r2SCAN gives Ca on Al's site in wurtzite AlN (space group P63mc) (in its lowest form at each charge) (remark: not checked against measurements) a lowest eigenvalue of the elastic dipole tensor in charge state +1, with the Fermi level at the VBM (positive for lattice expansion) of 14.0 eV, an elastic dipole P_mid (intermediate eigenvalue, positive for outward expansion of the crystal), charge +1, E_F = VBM of 14.1 eV and a largest principal value of the elastic dipole tensor in charge state +1 with the Fermi level at the VBM (positive for lattice expansion) of 19.7 eV. PBEsol gives Co on W's site next to a vacancy of W in W (space group Im-3m) (in the lowest form on its migration path) (remark: this method missed its lab check) an algebraically smallest eigenvalue of P_ij, the elastic dipole tensor (positive if the crystal expands) of -19.3 eV, a middle principal value of the elastic dipole tensor P_ij (positive = expands the crystal) of -19.3 eV and a highest principal component of the elastic dipole tensor, P_max (positive for expansion of the host) of -19.0 eV. DD-r2SCAN predicts that the N_O–Ti_Hf center in HfO2 (space group Pca21) (most stable configuration of each charge state) (remark: not checked against measurements) has a lowest eigenvalue of the elastic dipole tensor in charge state +3, with the Fermi level at the VBM (positive for lattice expansion) of -5.6 eV, an elastic dipole P_mid (intermediate eigenvalue, positive for outward expansion of the crystal), charge +3, E_F = VBM of -0.4 eV and a largest principal value of the elastic dipole tensor in charge state +3 with the Fermi level at the VBM (positive for lattice expansion) of 9.1 eV. HSE06 gives B on C's site next to N on C's site in C (space group Fd-3m) (in its lowest form at each charge) a lowest eigenvalue of the elastic dipole tensor in charge state 0 (positive for lattice expansion) of 2.7 eV, a second-largest principal component of the elastic dipole tensor for charge state 0 (positive if the defect expands the lattice) of 3.3 eV and a P_1 in the 0 charge state (elastic dipole principal values ordered P_1 ≥ P_2 ≥ P_3, positive for dilatation of the crystal) of 3.3 eV. r2SCAN predicts that the Si_Al–V_Al center in theta-Al2O3 (most stable configuration of each charge state) (remark: not checked against measurements) has a lowest eigenvalue of the elastic dipole tensor in charge state -2, with the Fermi level at the VBM (positive for lattice expansion) of -19.2 eV, an elastic dipole P_mid (intermediate eigenvalue, positive for outward expansion of the crystal), charge -2, E_F = VBM of 0.9 eV and a largest principal value of the elastic dipole tensor in charge state -2 with the Fermi level at the VBM (positive for lattice expansion) of 5.8 eV. r2SCAN gives the C_Si–In_Si center in Si-I (most stable configuration of each charge state) a lowest eigenvalue of the elastic dipole tensor in charge state 0 (positive for lattice expansion) of -13.0 eV, a second-largest principal component of the elastic dipole tensor for charge state 0 (positive if the defect expands the lattice) of -6.1 eV and a P_1 in the 0 charge state (elastic dipole principal values ordered P_1 ≥ P_2 ≥ P_3, positive for dilatation of the crystal) of -2.8 eV. r2SCAN predicts that interstitial Si in α-quartz SiO2 (space group P3221) (in its lowest form at each charge) (remark: a doubtful state; the supercell may bias an open shell's anisotropy; depends on the cell's size; not checked against measurements) has a lowest eigenvalue of the elastic dipole tensor in charge state +1, with the Fermi level at the VBM (positive for lattice expansion) of -1.2 eV, an elastic dipole P_mid (intermediate eigenvalue, positive for outward expansion of the crystal), charge +1, E_F = VBM of 11.2 eV and a largest principal value of the elastic dipole tensor in charge state +1 with the Fermi level at the VBM (positive for lattice expansion) of 19.4 eV. DD-r2SCAN predicts that the N_i defect in beta-Ga2O3 (space group C2/m) (most stable configuration of each charge state) (remark: not checked against measurements) has a lowest eigenvalue of the elastic dipole tensor in charge state -1, with the Fermi level at the VBM (positive for lattice expansion) of 6.4 eV, an elastic dipole P_mid (intermediate eigenvalue, positive for outward expansion of the crystal), charge -1, E_F = VBM of 10.2 eV and a largest principal value of the elastic dipole tensor in charge state -1 with the Fermi level at the VBM (positive for lattice expansion) of 17.8 eV. PBEsol predicts that the Ru_Cu–V_Cu center in fcc Cu (lowest-energy structure on the migration pathway) (remark: a rival form or path lies close; this method missed its lab check) has an algebraically smallest eigenvalue of P_ij, the elastic dipole tensor (positive if the crystal expands) of -1.2 eV, a middle principal value of the elastic dipole tensor P_ij (positive = expands the crystal) of -1.2 eV and a highest principal component of the elastic dipole tensor, P_max (positive for expansion of the host) of -1.0 eV. DD-r2SCAN gives F on N's site next to P on N's site in wurtzite GaN (space group P63mc) (in its lowest form at each charge) (remark: not checked against measurements) a lowest eigenvalue of the elastic dipole tensor in charge state 0 (positive for lattice expansion) of 13.9 eV, a second-largest principal component of the elastic dipole tensor for charge state 0 (positive if the defect expands the lattice) of 27.8 eV and a P_1 in the 0 charge state (elastic dipole principal values ordered P_1 ≥ P_2 ≥ P_3, positive for dilatation of the crystal) of 33.8 eV. PBEsol predicts that the La_i defect in HfSiO4 (space group I41/amd) (lowest-energy structure on the migration pathway) (remark: not checked against measurements) has a lowest eigenvalue of the elastic dipole tensor in charge state +3, with the Fermi level at the VBM (positive for lattice expansion) of 26.1 eV, an elastic dipole P_mid (intermediate eigenvalue, positive for outward expansion of the crystal), charge +3, E_F = VBM of 27.6 eV and a largest principal value of the elastic dipole tensor in charge state +3 with the Fermi level at the VBM (positive for lattice expansion) of 45.5 eV. HSE06 gives Li on Zn's site next to interstitial F in InGaZnO4 (space group P2/m) (with its cations ordered, in its lowest form at each charge) (remark: the supercell may bias an open shell's anisotropy; not checked against measurements) a lowest eigenvalue of the elastic dipole tensor in charge state -1, with the Fermi level at the VBM (positive for lattice expansion) of 2.4 eV, an elastic dipole P_mid (intermediate eigenvalue, positive for outward expansion of the crystal), charge -1, E_F = VBM of 11.9 eV and a largest principal value of the elastic dipole tensor in charge state -1 with the Fermi level at the VBM (positive for lattice expansion) of 13.8 eV. DD-r2SCAN gives the Tc_Si defect in β-Si3N4 (space group P63/m) (most stable configuration of each charge state) (remark: not checked against measurements) a lowest eigenvalue of the elastic dipole tensor in charge state -1, with the Fermi level at the VBM (positive for lattice expansion) of 6.3 eV, an elastic dipole P_mid (intermediate eigenvalue, positive for outward expansion of the crystal), charge -1, E_F = VBM of 17.8 eV and a largest principal value of the elastic dipole tensor in charge state -1 with the Fermi level at the VBM (positive for lattice expansion) of 19.6 eV. HSE06 gives the N_O–V_O center in hexagonal La2O3 (space group P-3m1) (most stable configuration of each charge state) (remark: not checked against measurements) a lowest eigenvalue of the elastic dipole tensor in charge state -1, with the Fermi level at the VBM (positive for lattice expansion) of 6.2 eV, an elastic dipole P_mid (intermediate eigenvalue, positive for outward expansion of the crystal), charge -1, E_F = VBM of 10.2 eV and a largest principal value of the elastic dipole tensor in charge state -1 with the Fermi level at the VBM (positive for lattice expansion) of 10.4 eV. RPBE gives the Y_Ni defect in CaF2-type NiSi2 (remark: not checked against measurements) an algebraically smallest eigenvalue of P_ij, the elastic dipole tensor (positive if the crystal expands) of 3.7 eV, a middle principal value of the elastic dipole tensor P_ij (positive = expands the crystal) of 28.3 eV and a highest principal component of the elastic dipole tensor, P_max (positive for expansion of the host) of 28.3 eV. r2SCAN gives Li on Ta's site in θ-TaN (space group P-6m2) (remark: not checked against measurements) an algebraically smallest eigenvalue of P_ij, the elastic dipole tensor (positive if the crystal expands) of -13.7 eV, a middle principal value of the elastic dipole tensor P_ij (positive = expands the crystal) of -1.0 eV and a highest principal component of the elastic dipole tensor, P_max (positive for expansion of the host) of -1.0 eV. HSE06 predicts that the N_O defect in monoclinic ZrO2 (space group P21/c) (most stable configuration of each charge state) (remark: not checked against measurements) has a lowest eigenvalue of the elastic dipole tensor in charge state -1, with the Fermi level at the VBM (positive for lattice expansion) of -0.1 eV, an elastic dipole P_mid (intermediate eigenvalue, positive for outward expansion of the crystal), charge -1, E_F = VBM of 1.6 eV and a largest principal value of the elastic dipole tensor in charge state -1 with the Fermi level at the VBM (positive for lattice expansion) of 5.5 eV. DD-r2SCAN predicts that the N_O defect in quartz-type GeO2 (most stable configuration of each charge state) (remark: not checked against measurements) has a lowest eigenvalue of the elastic dipole tensor in charge state -1, with the Fermi level at the VBM (positive for lattice expansion) of -1.9 eV, an elastic dipole P_mid (intermediate eigenvalue, positive for outward expansion of the crystal), charge -1, E_F = VBM of 0.4 eV and a largest principal value of the elastic dipole tensor in charge state -1 with the Fermi level at the VBM (positive for lattice expansion) of 2.1 eV. DD-r2SCAN gives the V_In–H_i center in CuAu-type In0.5Ga0.5As (alloy with ordered site occupancies, energetically preferred defect structure taken separately for each charge) (remark: not checked against measurements) a lowest eigenvalue of the elastic dipole tensor in charge state -2, with the Fermi level at the VBM (positive for lattice expansion) of -10.7 eV, an elastic dipole P_mid (intermediate eigenvalue, positive for outward expansion of the crystal), charge -2, E_F = VBM of -8.7 eV and a largest principal value of the elastic dipole tensor in charge state -2 with the Fermi level at the VBM (positive for lattice expansion) of -2.1 eV. HSE06 predicts that the As_Si–F_C center in 4H-SiC (most stable configuration of each charge state) (remark: not checked against measurements) has a lowest eigenvalue of the elastic dipole tensor in charge state 0 (positive for lattice expansion) of -6.9 eV, a second-largest principal component of the elastic dipole tensor for charge state 0 (positive if the defect expands the lattice) of 15.5 eV and a P_1 in the 0 charge state (elastic dipole principal values ordered P_1 ≥ P_2 ≥ P_3, positive for dilatation of the crystal) of 29.3 eV. PBEsol gives Mo on Al's site next to a vacancy of Al in Al (space group Fm-3m) (in the lowest form on its migration path) (remark: this method missed its lab check) an algebraically smallest eigenvalue of P_ij, the elastic dipole tensor (positive if the crystal expands) of -6.2 eV, a middle principal value of the elastic dipole tensor P_ij (positive = expands the crystal) of -5.3 eV and a highest principal component of the elastic dipole tensor, P_max (positive for expansion of the host) of -5.3 eV. DD-r2SCAN predicts that P on Ga's site in zinc-blende GaAs (space group F-43m) (in its lowest form at each charge) (remark: the same atoms are lower as another defect) has a lowest eigenvalue of the elastic dipole tensor in charge state 0 (positive for lattice expansion) of -2.8 eV, a second-largest principal component of the elastic dipole tensor for charge state 0 (positive if the defect expands the lattice) of -2.8 eV and a P_1 in the 0 charge state (elastic dipole principal values ordered P_1 ≥ P_2 ≥ P_3, positive for dilatation of the crystal) of 5.6 eV. r2SCAN gives the V_O defect in sinoite (Si2N2O) (most stable configuration of each charge state) (remark: not checked against measurements) a lowest eigenvalue of the elastic dipole tensor in charge state +2, with the Fermi level at the VBM (positive for lattice expansion) of -4.4 eV, an elastic dipole P_mid (intermediate eigenvalue, positive for outward expansion of the crystal), charge +2, E_F = VBM of 2.0 eV and a largest principal value of the elastic dipole tensor in charge state +2 with the Fermi level at the VBM (positive for lattice expansion) of 6.3 eV. HSE06 predicts that the Fe_i defect in ordered Hf0.5Zr0.5O2 (space group Pc) (ordered alloy, lowest-energy configuration along the migration path) (remark: a rival form or path lies close; the supercell may bias an open shell's anisotropy; not checked against measurements) has a lowest eigenvalue of the elastic dipole tensor in charge state +3, with the Fermi level at the VBM (positive for lattice expansion) of 12.1 eV, an elastic dipole P_mid (intermediate eigenvalue, positive for outward expansion of the crystal), charge +3, E_F = VBM of 16.1 eV and a largest principal value of the elastic dipole tensor in charge state +3 with the Fermi level at the VBM (positive for lattice expansion) of 36.8 eV.